Simulation summary

We ran LAK on r2SCAN geometries on InAlP₂:S (space group P-4m2) with S substituting 1.56% of P, [S_P] = 3.4×10²⁰ cm⁻³ (ordered-alloy model without spin-orbit coupling, periodic arrangement of neutral dopant atoms, undoped bulk r2SCAN cell dimensions) (remark: the same calculation in HSE06 missed its lab check) and found that its free-carrier optical mass for light polarised along c (rigid-band host, equal electron concentration) is 0.331 mₑ and its conductivity effective mass perpendicular to c (pristine host, rigid-band model, same electron density) is 0.555 mₑ.

We ran r2SCAN meta-GGA on an O atom (bonded to 1 W at 2.00 Å and 2 Zr at 2.09 to 2.12 Å; 3.4 Å from the defect's centre; 2.1 Å into the orthorhombic Hf0.5Zr0.5O2 from the electrode's outer plane that the polarization points towards) at C on O's site (in the electrode's outer plane that the polarization points towards) in a stack of o-phase Hf₀.₅Zr₀.₅O₂ with W(001) top and bottom electrodes and 6.0 added O per nm² (remark: one small model of the interface; the stack has a lower, rebuilt form; atoms move off their sites) and found that its Bader partial charge q of oxygen (ground state) is -1.32 e and its number of electrons gained by the core-ionized atom in bands within ~1 eV of EF is -0.02.

When a C atom (in C5HF6O2; bonded to O and 2 C; one of 2 alike) of reacted hexafluoroacetylacetone (enol) (split into C5HF6O2 (on Hf) and H (on O)) on fluorinated monoclinic HfO2(001), with 7.6 bridging F per nm² (coverage 0.95 per nm²) is calculated with r2SCAN on r2SCAN+rVV10 geometries (remark: one of several forms of this termination; the surface is metastable, as it has a lower form; other products may be lower; less sure, as electrons probably drifted into a level that the hole pulls down), the final-state Bader charge of C, including the core-hole charge is -0.26 e and the change in adsorbate Bader electron population from the ground state to the core-hole state (overestimates electron transfer) is 0.18.

We ran r2SCAN+rVV10 on the band of the umbrella of CH3 bonded to Mo and Si (mixed with the antisymmetric deformation of CH3 bonded to Mo and Si; 3 modes per cell) at the reacting site after the step SiMe3(NMe2) → SiMe3* + NMe2* on Mo(110) (clean) (simulation cell of 1.1 nm²) (remark: such values missed their lab check in r2SCAN+rVV10; the product may have lower forms) and found that its harmonic vibrational frequency (intensity-weighted average) is 1336 cm-1 and its harmonic frequency with H replaced by D is 997 cm-1.

When O-site vacancy in amorphous quaternary In–Ga–Zn–O, In:Ga:Zn = 1:4:1 (mean across sites) is calculated with HSE06 (relaxed in HSE06) (remark: a learned potential made the glass; not checked against measurements; the RPA puts such levels lower in energy; some of its traps are shallow in r2SCAN, and may ionise in a larger cell), the EC − ε(+2/0) after any downhill hop in each charge state is 0.15 eV.

We ran r2SCAN on HSE06 geometries on the (Hf_Al–V_Al) defect complex in α-aluminium oxide (space group R3̄c) (charge -1, spin 1/2, about C1 symmetry, nucleus: O with 4 Al at 1.86 to 2.02 Å, 2.5 Å from the atom with the most spin) (remark: in a test radical the isotropic part was over 25% off the all-electron value) and found that its ¹⁷O isotropic hyperfine coupling constant is -20.4 MHz and its A_dip(¹⁷O) (A∥ = A_iso + 2A_dip) is -20.8 MHz.

We ran transition-state theory on HSE06-D3(BJ)//r2SCAN+rVV10 on the reaction AsH2C(CH3)3(g) → AsHC(CH3)3* + H* (dissociative adsorption; AsHC(CH3)3 goes to the In atom and H to the P atom) at two top atoms that face each other across a trough (bare In and bare P) on clean InP(110) slab (simulation cell of area 1.47 nm²) (remark: r2SCAN+rVV10 missed its lab check on barriers) and found that its decadic logarithm of the unimolecular rate constant (s⁻¹) for reaction of the adsorbed complex at 400 °C is 9.9, its decadic logarithm of the unimolecular rate constant (s⁻¹) for reaction of the adsorbed complex at 550 °C is 10.5 and its decadic logarithm of the unimolecular rate constant (s⁻¹) for reaction of the adsorbed complex at 700 °C is 10.8.

We ran DFT (PBEsol) on α-In₂Se₃-type AlInTe₃ QL, atomic order Te-Al-Te-In-Te (bottom first) (polar structure (tetrahedral metal below), homogeneous polarization reversal with the lattice held fixed) (remark: not checked against measurements; the gap closes away from the polar form, so it's sensitive to the k-mesh) and found that its ferroelectric switching barrier from the polar form is 35.66 meV per 5-atom cell and its polarization switching barrier from the reversed state back to the polar state is 108.40 meV per 5-atom cell.

We ran HSE06 on r2SCAN geometries on a Zn atom (bonded to 5 O at 1.99 to 2.36 Å) in amorphous InZnO_x (In/Zn = 1/1) (no defects, quench #5) (remark: such values missed their lab check; a learned potential made the glass) and found that its ⁶⁷Zn quadrupolar coupling constant C_Q is 20.7 MHz.

We ran ωB97M-V/SMD//B3LYP-D4 with no outer waters on the aqueous species VO(C₅H₇O₂)(H₂O)₃⁺ (distorted octahedral, doublet, ligand bound by 2 carbonyl O; ligand, in any protonation state: acetylacetonate) and found that its lowest Wiberg bond order from V to the ligand's carbonyl O is 0.47, its highest Wiberg bond order from V to the ligand's carbonyl O is 0.48, its V–oxo bond order (Wiberg) is 2.08, its lowest V–OH2 Wiberg bond index is 0.15 and its maximum vanadium–water bond order (Wiberg) is 0.29.

We ran RPBE ΔSCF on r2SCAN+rVV10 geometries on a surface Cu atom (bonded to 9 Cu, and to S of the adsorbate; level with the adsorbate-free surface's top heavy atom) beside intact adsorbed SF4 on Cu(111) (clean surface) (adsorbed at a surface density of 1.14 × 10¹⁴ per cm²) (remark: its lab check passed, but had no case like this) and found that its BE(Cu 2p3/2) relative to the Fermi edge with single-line experimental calibration is 933.01 eV and its Cu 2p3/2 chemical shift referenced to the substrate's own Cu 2p3/2 line is 0.20 eV.

When a Ga atom (neighbours O at 1.84, 1.85, 1.90 and 1.92 Å; nearest metal Ga at 2.95 Å; 1.72 Å from the defect) at an O vacancy (charge +2; the missing O was bonded to 3 Ga; nearest metals Ga at 1.7 Å, Ga at 2.1 Å, Ga at 2.8 Å, Ga at 3.1 Å and Ga at 3.6 Å) in non-crystalline Ga₂O₃ is calculated with HSE06 ΔSCF on r2SCAN geometries (remark: not checked against measurements; a learned potential made the glass; includes a lasting rearrangement of the glass; without the cell's charged background, about 0.2 eV higher per unit of positive charge), the gallium 2p core-level binding energy minus its mean value in the film without defects is 1.33 eV.

We ran HSE06 (partly with r2SCAN force constants) + T-matrix on Zr_C in 4H-silicon carbide (space group P6₃mc) (polytype 4H, site C(k), defect charge +2, Zr off-site after relaxation) (remark: not checked against measurements; the defect's scattering is probably a little low; a charged defect's resonance can depend on the cell's size; from a small supercell, whose images affect the defect strongly) and found that its f_res,min from the phonon scattering phase shifts, sharp or broad resonance is 2.8 THz.

When SiH₂Cl adsorbed on the Si-terminated NbSi₂(101̄2) surface precovered with 13.7 Si atoms/nm² (A = 1.53 nm²) is calculated with RPBE//rev-vdW-DF2 (remark: the same calculation in rev-vdW-DF2 missed its lab check on clean surfaces; the surface itself rearranges; the layer has a lower arrangement that the search missed), the formation energy E_f with respect to gaseous SiH₄, HCl and H₂ is -1.14 eV and the change in adsorption energy relative to the clean surface (positive = weaker binding) is -0.12 eV.

When GaS (gallium(II) sulfide) (space group P6₃/mmc) (isostructural with β-GaS, [0001] tensile strain under uniaxial stress conditions) is calculated with r2SCAN+rVV10 (remark: this method missed its lab check; the structure may change to another form before the highest stress), the ideal strength in tension (first peak of the true stress vs. strain curve) is 1.18 GPa and the theoretical strength as a fraction of the modulus of elasticity E is 0.028.

We ran r2SCAN meta-GGA on the B interstitial at the (211) twin boundary of C11b-type MoSi₂ (0.85 nm² per solute atom) (remark: not checked against measurements) and found that its effect of solute on work of separation, per solute atom, Rice-Wang (positive = cohesion-enhancing, negative = embrittling), without solute rearrangement to other surface sites is -0.02 eV, its change in work of separation per unit area (solute left in its as-cleaved position) is 0.00 J/m² and its free-surface segregation energy from an interstitial site in bulk MoSi₂ (negative if bound), solute left where the cleavage finds it is -1.23 eV.

We ran r2SCAN meta-GGA on Mo_Ga in GaP (gallium(III) phosphide) (μ_tot(q = +1) = 2 μB, μ_tot(q = 0) = 1 μB) (remark: such values missed their lab check) and found that its spectral width of the emission at T = 0 K (e⁻ capture, initial q = +1) is 0.12 eV and its spectral width of the emission at T = 0 K (h⁺ capture, initial q = 0) is 0.12 eV.

We ran r2SCAN ΔSCF on r2SCAN+rVV10 geometries on a surface Ru atom (bonded to 9 Ru, and to Cl of the adsorbate; 1.2 Å below the adsorbate-free surface's top heavy atom) beside intact adsorbed SiMeCl3 on O(2×2)/Ru(0001) surface with hcp-site O at 1/4 ML coverage (adsorbed at a surface density of 0.99 × 10¹⁴ per cm²) (remark: its lab check passed, but had no case like this; at best metastable, as a reacted form is lower) and found that its BE(Ru 3d5/2) relative to the Fermi edge with single-line experimental calibration is 279.58 eV, its Ru 3d5/2 chemical shift referenced to the substrate's own Ru 3d5/2 line is -0.42 eV, its Ru 3d5/2 core-level shift excluding final-state screening, relative to the same line of the substrate is -0.38 eV and its Ru 3d5/2 final-state shift vs. the substrate line is -0.04 eV.

When a Ga atom (bonded to 4 O at 1.82 to 1.88 Å) in amorphous GaZnO_x (Ga/Zn = 2/1) (no defects, quench #5) is calculated with r2SCAN meta-GGA (remark: such values missed their lab check; a learned potential made the glass), the C_Q (e²qQ/h) of ⁷¹Ga is -23.3 MHz and the asymmetry ηQ of the quadrupole coupling tensor is 0.03.

When the reaction Ge-Ge + NH3 → Ge-NH2 + H-Ge of one molecule with one Ge-Ge bond in amorphous GeSe (at one 2.5 Å bond picked for a low transition state and for a low product, with the attacked Ge bonded to 3 Se and 1 Ge, and the leaving Ge to 4 Ge at angles of 82°, 107° and 112° to the bond, with the molecule beside it, before it reacts) is calculated with r2SCAN+rVV10 (remark: a learned potential made the glass), the Ge(attacked)–Ge(leaving) distance is 2.53 Å, the distance from the molecule-derived N to the attacked Ge site is 2.19 Å, the distance between the attacking molecule's nitrogen and the transferring hydrogen is 1.02 Å and the distance between the leaving Ge and the transferred H is 3.42 Å.

When Ag_Ga in ordered Ga₀.₇₅Al₀.₂₅P (space group P4̄3m) (ordered alloy) is calculated with r2SCAN meta-GGA, the closest silver–phosphorus distance, charge state +1 is 2.47 Å, the off-center distance of the Ag dopant, charge state +1 is 0.01 Å, the closest silver–phosphorus distance, charge state -1 is 2.44 Å, the off-center distance of the Ag dopant, charge state -1 is 0.02 Å, the closest silver–phosphorus distance, charge state -2 is 2.44 Å and the off-center distance of the Ag dopant, charge state -2 is 0.00 Å.

We ran r2SCAN-D4/SMD//B3LYP-D4 on the aqueous scission of the silicon–nitrogen bond in SiF₃-NHCH₃ (a molecular model for SiCN) by HF in the presence of H₃O⁺ (3 additional explicit water molecules, 1 M preassociated etchant, associative pathway) (remark: this method missed its lab check; ωB97M-V's Si-N barriers are far below those from measured etch rates) and found that its Gibbs free energy barrier at 25 °C (largest rise from the reactants or any preceding minimum) is 74.2 kJ/mol and its log10 of the Eyring rate constant per bond (s⁻¹) at 25 °C and 1 M preassociated etchant is -0.2.

When the reaction HfF4* → HfF3* + F* on Si-terminated HfSi(210) (axes b < c < a) is calculated with rev-vdW-DF2 (remark: this method missed its lab check), the Ea from the adsorbed reactant is 0.82 eV and the Ea,app (from the gas-phase reactant) is -1.45 eV.

We ran r2SCAN+rVV10 on the etch step (*Si)3Si(OH) + HCl(g) → (*Si)3SiCl + H2O(g) (HCl replacing OH) on OH-passivated Si(111) with one OH per outermost Si atom (in-plane cell area of 1.15 nm²) (remark: a proton is already shared or passed in the adsorbed state) and found that its ZPE correction to the reactant adsorption energy is 0.08 eV.

We ran r2SCAN meta-GGA on an O atom (neighbours In at 2.10 Å (which has 5 O), In at 2.12 Å (4 O), Zn at 2.18 Å (4 O), In at 2.27 Å (5 O); 2.89 Å from the defect) at an O vacancy (charge 0; the missing O was bonded to 3 In and 1 Zn; nearest metals In at 1.2 Å, In at 2.2 Å, In at 2.4 Å, Zn at 2.6 Å and In at 3.6 Å) in amorphous InZnO_x (In/Zn = 2/1) (remark: not checked against measurements; a learned potential made the glass; it may ionize in a larger cell; with the core hole its sign may differ) and found that its initial-state oxygen 1s core-electron binding energy minus its mean value in the film without defects is 0.59 eV and its change in the atom's initial-state O 1s binding energy on introducing the defect is 0.58 eV.

When gaseous Mo((CH3)3CNH)((CH3)3CN)(OH)Cl2 is calculated with ωB97X-D3(BJ), the magnitude of the dipole moment is 3.96 D.

When an Al atom (bonded to 4 N at 1.84 to 2.21 Å; 2.7 Å from the defect's centre; 3.4 Å into the Al0.25Ga0.75N from the interface at the Ga face (0001) of GaN) at an N vacancy (charge +3; 6.1 Å into the Al0.25Ga0.75N from the interface at the Ga face (0001) of GaN) in a stack of pseudomorphic Al0.25Ga0.75N on GaN(0001) is calculated with r2SCAN ΔSCF on HSE06 geometries (remark: atoms' shifts narrowly missed their lab check; one small model of the interface; the alloy is an ordered stand-in; the frozen core made Al's shifts 12% off in test molecules), the Al 2p core-level shift relative to the same atom in the defect-free structure is 1.49 eV.

We ran r2SCAN meta-GGA on a free-standing [110] NW (diameter 0.46 nm) of PtAl₂ (platinum dialuminide) (space group Fm3̄m) (4 atoms/cell, cell formula Al₃Pt, competing magnetic solution, m_max = 0.04 μ_B, Σm_i = 0.1 μ_B) (remark: not checked against measurements; another spin state competes) and found that its G_ball/A (300 K, transport along the wire) is 1.81 ×10¹⁵ S/m².

When AlI3 adsorbed on Al/Sc-terminated Al3Sc(111) precovered with 5.2 I per nm² (1.16 nm² cell) is calculated with optB88-vdW//rev-vdW-DF2 (remark: the same calculation in rev-vdW-DF2 missed its lab check on clean surfaces; an adsorbed state may be short-lived), the Ead (negative = bound) is -0.73 eV and the change in adsorption energy relative to the clean surface (positive = weaker binding) is 1.81 eV.

We ran DD-r2SCAN on As_Se in ZnSe (zinc(II) selenide) (μ_tot(q = +1) = 0 μB, μ_tot(q = 0) = 1 μB) (remark: one vibration describes it poorly; from an extrapolated curve; such barriers missed their lab check, and real ones can be far lower) and found that its classical thermal barrier for electron capture from the 1D configuration-coordinate model, starting charge state +1 is 0.00 eV and its classical barrier for hole capture at charge state 0 (configuration-coordinate diagram) is 0.09 eV.

When a bilayer of GaSe-type GaInS2 (S-In-Ga-S from the bottom) on ZrS2 in AbC CaaC stacking (stacking listed bottom to top, anions in uppercase, layers strained to a common in-plane lattice constant) is calculated with HSE06-D3(BJ) on r2SCAN+rVV10 geometries (remark: not checked against measurements), the electrostatic potential difference (vacuum above minus vacuum below) is 486.1 mV.

We ran PBE0-D3(BJ)//ωB97X-D3(BJ) on the gas-phase ion-pair formation e⁻ + Ni(allyl)(hfac) → Ni(allyl)⁺ + hfac⁻ + e⁻ (hfac: hexafluoroacetylacetonato) (remark: not checked against measurements) and found that its thermochemical threshold at 0 K is 7.61 eV.